Simulation summary

Compound  Symmetry  Method  Result
NaPt<sub>2</sub>Se<sub>3</sub>  P6<sub>3</sub>mc, #186  HSE06 with spin-orbit coupling  E<sub>g</sub> (HSE06+SOC) 1.57 eV; VBM spin splitting (HSE06) 92 meV; α<sub>R</sub> (VBM, HSE06) 0.50 eV Å; fraction of the valence-band-edge spin texture along a single axis (HSE06) 100 %; overall proportion of VBM spin polarization along one axis from HSE06 50 %; HSE06 spin splitting at the conduction band minimum 0.000 meV
Na2CuAlAs2  Pmc21  HSE06 hybrid DFT  formation energy from the elements -0.5 eV atom⁻¹